[DFT (LDA)] mercury dibromide (HgBr2) (P4_2/nmc), under biaxial strain of -1% in the (001) plane (remark: without LO-TO splitting): maximum zone-center phonon frequency (no LO-TO splitting) = 174 cm-1
[DFT (PBEsol)] cubic Laves phase HfZn2 (remark: without LO-TO splitting): maximum zone-center phonon frequency (no LO-TO splitting) = 287 cm-1
[MACE-MPA-0 (machine-learned potential)] ordered InP0.25As0.75 (R3m) (remark: without LO-TO splitting): maximum zone-center phonon frequency (no LO-TO splitting) = 302 cm-1
[EAM (force field)] B2 WMo (Pm-3m), -4.5% uniaxial strain along [111] (remark: without LO-TO splitting): maximum zone-center phonon frequency (no LO-TO splitting) = 250 cm-1